First-principles data

CsHg2Cl5 in P21/m was studied in r2SCAN+rVV10, where its EFG tensor eigenvalue V_zz for Cs equals 1.34 ×10²¹ V/m², its (V_xx − V_yy)/V_zz at the Cs site equals 0.09, its modulus of the cesium nuclear quadrupole coupling e²Qq/h equals 0.111 MHz and its highest nuclear quadrupole resonance frequency of cesium equals 0.024 MHz.

Within r2SCAN+U+rVV10, RbScVCl6 in P-31c is found to have an EFG tensor eigenvalue V_zz for Rb of -3.56 ×10²¹ V/m², a (V_xx − V_yy)/V_zz at the Rb site of 0.00, a modulus of the rubidium nuclear quadrupole coupling e²Qq/h of 11.5 MHz, a highest nuclear quadrupole resonance frequency of rubidium of 5.74 MHz, an EFG tensor eigenvalue V_zz for Sc of 0.032 ×10²¹ V/m² and a (V_xx − V_yy)/V_zz at the Sc site of 0.00.

In(TeO3)F in P21/c was studied in r2SCAN+rVV10, where its EFG tensor eigenvalue V_zz for F equals -5.42 ×10²¹ V/m² and its (V_xx − V_yy)/V_zz at the F site equals 0.69.

K3YPu2Te6 in C2/m was studied in r2SCAN+rVV10, where its EFG tensor eigenvalue V_zz for Y equals 0.29 ×10²¹ V/m² and its (V_xx − V_yy)/V_zz at the Y site equals 0.04.

Within r²SCAN, Na6CeO5 in I4mm is found to have an EFG tensor eigenvalue V_zz for Ce of 21.7 ×10²¹ V/m² and a (V_xx − V_yy)/V_zz at the Ce site of 0.00.

Within r²SCAN, VMnGa in P63/mmc is found to have an EFG tensor eigenvalue V_zz for V of -1.63 ×10²¹ V/m², a (V_xx − V_yy)/V_zz at the V site of 0.00, a modulus of the vanadium nuclear quadrupole coupling e²Qq/h of 2.05 MHz, a highest nuclear quadrupole resonance frequency of vanadium of 0.439 MHz, an EFG tensor eigenvalue V_zz for Mn of 3.41 ×10²¹ V/m² and a (V_xx − V_yy)/V_zz at the Mn site of 0.00.

Y6PdAl2 in P42/mnm was studied in r²SCAN, where its EFG tensor eigenvalue V_zz for Pd equals -0.50 ×10²¹ V/m², its (V_xx − V_yy)/V_zz at the Pd site equals 0.67, its modulus of the palladium nuclear quadrupole coupling e²Qq/h equals 7.97 MHz, its highest nuclear quadrupole resonance frequency of palladium equals 2.23 MHz, its EFG tensor eigenvalue V_zz for Al equals -0.63 ×10²¹ V/m² and its (V_xx − V_yy)/V_zz at the Al site equals 0.38.

La2MgNi3Ge4 in P-4m2 was studied in r²SCAN, where its EFG tensor eigenvalue V_zz for La equals 5.99 ×10²¹ V/m², its (V_xx − V_yy)/V_zz at the La site equals 0.15, its modulus of the lanthanum nuclear quadrupole coupling e²Qq/h equals 29.8 MHz, its highest nuclear quadrupole resonance frequency of lanthanum equals 6.38 MHz, its EFG tensor eigenvalue V_zz for Mg equals -0.49 ×10²¹ V/m² and its (V_xx − V_yy)/V_zz at the Mg site equals 0.00.

Within r²SCAN, LaPtAuSn2 in P21/m is found to have an EFG tensor eigenvalue V_zz for La of 4.03 ×10²¹ V/m², a (V_xx − V_yy)/V_zz at the La site of 0.04, a modulus of the lanthanum nuclear quadrupole coupling e²Qq/h of 20.1 MHz and a highest nuclear quadrupole resonance frequency of lanthanum of 4.30 MHz.

Within r²SCAN, YPdCu in C2/m is found to have an EFG tensor eigenvalue V_zz for Y of -0.97 ×10²¹ V/m², a (V_xx − V_yy)/V_zz at the Y site of 0.86, an EFG tensor eigenvalue V_zz for Pd of -6.09 ×10²¹ V/m², a (V_xx − V_yy)/V_zz at the Pd site of 0.90, a modulus of the palladium nuclear quadrupole coupling e²Qq/h of 97.2 MHz and a highest nuclear quadrupole resonance frequency of palladium of 26.1 MHz.

Within r2SCAN+U, ZnMnP2O7 in P21/c is found to have an EFG tensor eigenvalue V_zz for Zn of 6.91 ×10²¹ V/m², a (V_xx − V_yy)/V_zz at the Zn site of 0.12, a modulus of the zinc nuclear quadrupole coupling e²Qq/h of 20.4 MHz, a highest nuclear quadrupole resonance frequency of zinc of 6.09 MHz, an EFG tensor eigenvalue V_zz for Mn of 3.24 ×10²¹ V/m² and a (V_xx − V_yy)/V_zz at the Mn site of 0.79.

C32H36Al2Cl2CrN2S2 in P-1 was studied in r2SCAN+rVV10, where its EFG tensor eigenvalue V_zz for S equals -22.4 ×10²¹ V/m², its (V_xx − V_yy)/V_zz at the S site equals 0.75, its modulus of the sulfur nuclear quadrupole coupling e²Qq/h equals 37.6 MHz, its highest nuclear quadrupole resonance frequency of sulfur equals 20.5 MHz, its EFG tensor eigenvalue V_zz for Cl equals -8.19 ×10²¹ V/m² and its (V_xx − V_yy)/V_zz at the Cl site equals 0.22.